Simulation summary

With Boltzmann equation in the hybrid HSE06, we obtain for corundum-type Co₄Nb₂O₉ (temperature: 300) (remark: without scattering by spins) an average lattice thermal conductivity at 300 K from the Boltzmann transport equation (HSE06) of 4.03 W/mK, a HSE06-BTE phonon thermal conductivity at 300 K, minimised over all directions of 4.00 W/mK and an anisotropy factor κ_lat(max)/κ_lat(min) at T = 300 K from the BTE with the HSE06 hybrid functional of 1.02. With Boltzmann equation in the hybrid HSE06, we obtain for gadolinium pyrogermanate (Gd₂Ge₂O₇) in Fd3̄m (temperature: 300) (remark: without scattering by spins) an average lattice thermal conductivity at 300 K from the Boltzmann transport equation (HSE06) of 5.97 W/mK, a HSE06-BTE phonon thermal conductivity at 300 K, minimised over all directions of 5.97 W/mK and an anisotropy factor κ_lat(max)/κ_lat(min) at T = 300 K from the BTE with the HSE06 hybrid functional of 1.00. With Boltzmann equation in the hybrid HSE06, we obtain for Ti4O5N2 in P-1 (temperature: 300) an average lattice thermal conductivity at 300 K from the Boltzmann transport equation (HSE06) of 3.29 W/mK, a HSE06-BTE phonon thermal conductivity at 300 K, minimised over all directions of 2.87 W/mK, an anisotropy factor κ_lat(max)/κ_lat(min) at T = 300 K from the BTE with the HSE06 hybrid functional of 1.31, a mode-averaged relative phonon linewidth ⟨Γ/ω⟩ (HSE06 + BTE, 300 K) of 5.48 % and a coherence fraction κ_C/κ_L at 300 K (HSE06, BTE) of 33.98 %. With Boltzmann equation in the hybrid HSE06, we obtain for beryllium arsenide (Be₃As₂) in P1̄ (temperature: 300) an average lattice thermal conductivity at 300 K from the Boltzmann transport equation (HSE06) of 7.25 W/mK, a HSE06-BTE phonon thermal conductivity at 300 K, minimised over all directions of 5.17 W/mK, an anisotropy factor κ_lat(max)/κ_lat(min) at T = 300 K from the BTE with the HSE06 hybrid functional of 2.04, a HSE06 average phonon linewidth-to-frequency ratio at 300 K of 1.9 % and a proportion of κ_lat carried by interband phonon tunnelling at 300 K in HSE06 of 8.00 %. Calculations on magnesium zinc aluminum sulfide (MgZnAl₄S₈) in F4̄3m (temperature: 300) with Boltzmann equation in the hybrid HSE06 yield an average lattice thermal conductivity at 300 K from the Boltzmann transport equation (HSE06) of 10.07 W/mK, a HSE06-BTE phonon thermal conductivity at 300 K, minimised over all directions of 10.07 W/mK, an anisotropy factor κ_lat(max)/κ_lat(min) at T = 300 K from the BTE with the HSE06 hybrid functional of 1.00, a mode-averaged relative phonon linewidth ⟨Γ/ω⟩ (HSE06 + BTE, 300 K) of 1.44 % and a coherence fraction κ_C/κ_L at 300 K (HSE06, BTE) of 5.36 %. Calculations on Ge₂HfO₁₆ThZr₄ in P2 (temperature: 300) with Boltzmann equation in the hybrid HSE06 yield an average lattice thermal conductivity at 300 K from the Boltzmann transport equation (HSE06) of 2.20 W/mK, a HSE06-BTE phonon thermal conductivity at 300 K, minimised over all directions of 1.58 W/mK, an anisotropy factor κ_lat(max)/κ_lat(min) at T = 300 K from the BTE with the HSE06 hybrid functional of 1.67, a mode-averaged relative phonon linewidth ⟨Γ/ω⟩ (HSE06 + BTE, 300 K) of 3.00 % and a coherence fraction κ_C/κ_L at 300 K (HSE06, BTE) of 29.31 %. With Boltzmann equation in the hybrid HSE06, we obtain for yttrium orthovanadate (YVO₄) in I4₁/amd (temperature: 300) an average lattice thermal conductivity at 300 K from the Boltzmann transport equation (HSE06) of 8.90 W/mK, a HSE06 lattice thermal conductivity along the least conductive direction at 300 K of 7.60 W/mK, an anisotropy factor κ_lat(max)/κ_lat(min) at T = 300 K from the BTE with the HSE06 hybrid functional of 1.49 and a mode-averaged relative phonon linewidth ⟨Γ/ω⟩ (HSE06 + BTE, 300 K) of 1.90 %. When YVO4 (I41/amd) is measured, the thermal conductivity is 7 W/(m K) (single crystal, along a, undoped, approximate literature average). Calculations on wurtzite beryllium oxide in P6₃mc (temperature: 300) with Boltzmann equation in the hybrid HSE06 yield an average lattice thermal conductivity at 300 K from the Boltzmann transport equation (HSE06) of 388.94 W/mK, a HSE06-BTE phonon thermal conductivity at 300 K, minimised over all directions of 386.29 W/mK, an anisotropy factor κ_lat(max)/κ_lat(min) at T = 300 K from the BTE with the HSE06 hybrid functional of 1.01, a mode-averaged relative phonon linewidth ⟨Γ/ω⟩ (HSE06 + BTE, 300 K) of 0.17 % and a coherence fraction κ_C/κ_L at 300 K (HSE06, BTE) of 0.03 %. In the lab, BeO (P63mc) shows a thermal conductivity of 240 W/(m K) (298 K). With Boltzmann equation in the hybrid HSE06, we obtain for K₂O₆SnTe in R3 (temperature: 300) an average lattice thermal conductivity at 300 K from the Boltzmann transport equation (HSE06) of 5.39 W/mK, a HSE06 lattice thermal conductivity along the least conductive direction at 300 K of 2.31 W/mK, a lattice thermal conductivity anisotropy κ_max/κ_min at 300 K (HSE06) of 3, a HSE06 average phonon linewidth-to-frequency ratio at 300 K of 1.8 % and a coherence fraction κ_C/κ_L at 300 K (HSE06, BTE) of 3.56 %. With Boltzmann equation in the hybrid HSE06, we obtain for the Zr-Co-Cu-Sn compound Zr₂CoCuSn₂ in P4̄m2 (temperature: 300) an average lattice thermal conductivity at 300 K from the Boltzmann transport equation (HSE06) of 12.33 W/mK, a HSE06-BTE phonon thermal conductivity at 300 K, minimised over all directions of 10.30 W/mK, an anisotropy factor κ_lat(max)/κ_lat(min) at T = 300 K from the BTE with the HSE06 hybrid functional of 1.30, a mode-averaged relative phonon linewidth ⟨Γ/ω⟩ (HSE06 + BTE, 300 K) of 0.63 % and a coherence fraction κ_C/κ_L at 300 K (HSE06, BTE) of 1.05 %. Calculations on Al₂BeO₆Si in P4₂/nmc (temperature: 300) with Boltzmann equation in the hybrid HSE06 yield an average lattice thermal conductivity at 300 K from the Boltzmann transport equation (HSE06) of 37.64 W/mK, a HSE06-BTE phonon thermal conductivity at 300 K, minimised over all directions of 24.34 W/mK, an anisotropy factor κ_lat(max)/κ_lat(min) at T = 300 K from the BTE with the HSE06 hybrid functional of 1.82, a mode-averaged relative phonon linewidth ⟨Γ/ω⟩ (HSE06 + BTE, 300 K) of 0.50 % and a coherence fraction κ_C/κ_L at 300 K (HSE06, BTE) of 2.83 %. With Boltzmann equation in the hybrid HSE06, we obtain for boron nitride (BN) in F4̄3m (temperature: 300, grain: 20) an average lattice thermal conductivity at 300 K from the Boltzmann transport equation (HSE06) of 971.28 W/mK, a HSE06-BTE phonon thermal conductivity at 300 K, minimised over all directions of 971.28 W/mK, an anisotropy factor κ_lat(max)/κ_lat(min) at T = 300 K from the BTE with the HSE06 hybrid functional of 1.00, a mode-averaged relative phonon linewidth ⟨Γ/ω⟩ (HSE06 + BTE, 300 K) of 0.04 %, a coherence fraction κ_C/κ_L at 300 K (HSE06, BTE) of 0.17 % and an average lattice thermal conductivity at 300 K for a grain size of 20 nm (HSE06) of 69.2 W/mK. Experiment gives it a thermal conductivity of 6 W/(cm K) (cubic, 300 K). Calculations on Na5Cu7O6 in Immm (temperature: 300) with Boltzmann equation in the hybrid HSE06 yield an average lattice thermal conductivity at 300 K from the Boltzmann transport equation (HSE06) of 1.96 W/mK, a HSE06-BTE phonon thermal conductivity at 300 K, minimised over all directions of 1.74 W/mK, an anisotropy factor κ_lat(max)/κ_lat(min) at T = 300 K from the BTE with the HSE06 hybrid functional of 1.28, a mode-averaged relative phonon linewidth ⟨Γ/ω⟩ (HSE06 + BTE, 300 K) of 2.34 % and a coherence fraction κ_C/κ_L at 300 K (HSE06, BTE) of 13.94 %. Calculations on PON in I212121 (temperature: 300) with Boltzmann equation in the hybrid HSE06 yield an average lattice thermal conductivity at 300 K from the Boltzmann transport equation (HSE06) of 52.79 W/mK, a HSE06-BTE phonon thermal conductivity at 300 K, minimised over all directions of 46.83 W/mK, an anisotropy factor κ_lat(max)/κ_lat(min) at T = 300 K from the BTE with the HSE06 hybrid functional of 1.25, a mode-averaged relative phonon linewidth ⟨Γ/ω⟩ (HSE06 + BTE, 300 K) of 0.70 % and a coherence fraction κ_C/κ_L at 300 K (HSE06, BTE) of 0.00 %. With Boltzmann equation in the hybrid HSE06, we obtain for hafnium vanadium oxide (Hf₃V₄O₁₆) in P1̄ (temperature: 300) an average lattice thermal conductivity at 300 K from the Boltzmann transport equation (HSE06) of 2.03 W/mK, a HSE06-BTE phonon thermal conductivity at 300 K, minimised over all directions of 1.80 W/mK, an anisotropy factor κ_lat(max)/κ_lat(min) at T = 300 K from the BTE with the HSE06 hybrid functional of 1.24, a mode-averaged relative phonon linewidth ⟨Γ/ω⟩ (HSE06 + BTE, 300 K) of 2.97 % and a coherence fraction κ_C/κ_L at 300 K (HSE06, BTE) of 34.53 %. Calculations on GeK₂S₄Zn in I4̄2m (temperature: 300) with Boltzmann equation in the hybrid HSE06 yield an average lattice thermal conductivity at 300 K from the Boltzmann transport equation (HSE06) of 1.96 W/mK, a HSE06-BTE phonon thermal conductivity at 300 K, minimised over all directions of 0.94 W/mK, an anisotropy factor κ_lat(max)/κ_lat(min) at T = 300 K from the BTE with the HSE06 hybrid functional of 4.26, a mode-averaged relative phonon linewidth ⟨Γ/ω⟩ (HSE06 + BTE, 300 K) of 4.01 % and a coherence fraction κ_C/κ_L at 300 K (HSE06, BTE) of 8.14 %. With Boltzmann equation in the hybrid HSE06, we obtain for rhombohedral Lu₆MoO₁₂ in R3̄ (temperature: 300) an average lattice thermal conductivity at 300 K from the Boltzmann transport equation (HSE06) of 2.68 W/mK, a HSE06-BTE phonon thermal conductivity at 300 K, minimised over all directions of 2.46 W/mK, an anisotropy factor κ_lat(max)/κ_lat(min) at T = 300 K from the BTE with the HSE06 hybrid functional of 1.27, a mode-averaged relative phonon linewidth ⟨Γ/ω⟩ (HSE06 + BTE, 300 K) of 3.48 % and a coherence fraction κ_C/κ_L at 300 K (HSE06, BTE) of 19.52 %. Calculations on Co₂NiSb₃YZr₂ in P3m1 (temperature: 300) with Boltzmann equation in the hybrid HSE06 yield an average lattice thermal conductivity at 300 K from the Boltzmann transport equation (HSE06) of 12.62 W/mK, a HSE06-BTE phonon thermal conductivity at 300 K, minimised over all directions of 11.61 W/mK, an anisotropy factor κ_lat(max)/κ_lat(min) at T = 300 K from the BTE with the HSE06 hybrid functional of 1.13, a mode-averaged relative phonon linewidth ⟨Γ/ω⟩ (HSE06 + BTE, 300 K) of 0.48 % and a coherence fraction κ_C/κ_L at 300 K (HSE06, BTE) of 1.71 %. Calculations on InO₈P₂Sc in I4̄m2 (temperature: 300) with Boltzmann equation in the hybrid HSE06 yield an average lattice thermal conductivity at 300 K from the Boltzmann transport equation (HSE06) of 7.75 W/mK, a HSE06-BTE phonon thermal conductivity at 300 K, minimised over all directions of 7.11 W/mK, an anisotropy factor κ_lat(max)/κ_lat(min) at T = 300 K from the BTE with the HSE06 hybrid functional of 1.27, a mode-averaged relative phonon linewidth ⟨Γ/ω⟩ (HSE06 + BTE, 300 K) of 1.53 % and a coherence fraction κ_C/κ_L at 300 K (HSE06, BTE) of 4.95 %. With Boltzmann equation in the hybrid HSE06, we obtain for O₆RbTe₂ in R3̄m (temperature: 300) an average lattice thermal conductivity at 300 K from the Boltzmann transport equation (HSE06) of 1.53 W/mK, a HSE06-BTE phonon thermal conductivity at 300 K, minimised over all directions of 1.48 W/mK, an anisotropy factor κ_lat(max)/κ_lat(min) at T = 300 K from the BTE with the HSE06 hybrid functional of 1.05, a mode-averaged relative phonon linewidth ⟨Γ/ω⟩ (HSE06 + BTE, 300 K) of 5.94 % and a coherence fraction κ_C/κ_L at 300 K (HSE06, BTE) of 32.41 %. With Boltzmann equation in the hybrid HSE06, we obtain for Be₄SeTe₄Zn in R3m (temperature: 300) an average lattice thermal conductivity at 300 K from the Boltzmann transport equation (HSE06) of 30.55 W/mK, a HSE06-BTE phonon thermal conductivity at 300 K, minimised over all directions of 18.88 W/mK, an anisotropy factor κ_lat(max)/κ_lat(min) at T = 300 K from the BTE with the HSE06 hybrid functional of 1.93, a mode-averaged relative phonon linewidth ⟨Γ/ω⟩ (HSE06 + BTE, 300 K) of 0.40 % and a coherence fraction κ_C/κ_L at 300 K (HSE06, BTE) of 0.00 %. Calculations on B₃CuS₃Se in C2/m (temperature: 300) with Boltzmann equation in the hybrid HSE06 yield an average lattice thermal conductivity at 300 K from the Boltzmann transport equation (HSE06) of 4.76 W/mK, a HSE06-BTE phonon thermal conductivity at 300 K, minimised over all directions of 2.19 W/mK, an anisotropy factor κ_lat(max)/κ_lat(min) at T = 300 K from the BTE with the HSE06 hybrid functional of 3.72, a mode-averaged relative phonon linewidth ⟨Γ/ω⟩ (HSE06 + BTE, 300 K) of 2.80 % and a coherence fraction κ_C/κ_L at 300 K (HSE06, BTE) of 5.54 %. Calculations on BeO₃Si in Ibam (temperature: 300, grain: 20) with Boltzmann equation in the hybrid HSE06 yield an average lattice thermal conductivity at 300 K from the Boltzmann transport equation (HSE06) of 31.09 W/mK, a HSE06-BTE phonon thermal conductivity at 300 K, minimised over all directions of 25.69 W/mK, an anisotropy factor κ_lat(max)/κ_lat(min) at T = 300 K from the BTE with the HSE06 hybrid functional of 1.45, a mode-averaged relative phonon linewidth ⟨Γ/ω⟩ (HSE06 + BTE, 300 K) of 0.83 %, a coherence fraction κ_C/κ_L at 300 K (HSE06, BTE) of 1.59 % and an average lattice thermal conductivity at 300 K for a grain size of 20 nm (HSE06) of 8.8 W/mK. Calculations on cubic lithium sulfide (temperature: 300, grain: 20) with Boltzmann equation in the hybrid HSE06 yield an average lattice thermal conductivity at 300 K from the Boltzmann transport equation (HSE06) of 13.09 W/mK, a HSE06-BTE phonon thermal conductivity at 300 K, minimised over all directions of 13.09 W/mK, an anisotropy factor κ_lat(max)/κ_lat(min) at T = 300 K from the BTE with the HSE06 hybrid functional of 1.00, a mode-averaged relative phonon linewidth ⟨Γ/ω⟩ (HSE06 + BTE, 300 K) of 1.66 %, a coherence fraction κ_C/κ_L at 300 K (HSE06, BTE) of 2.02 % and an average lattice thermal conductivity at 300 K for a grain size of 20 nm (HSE06) of 6.4 W/mK.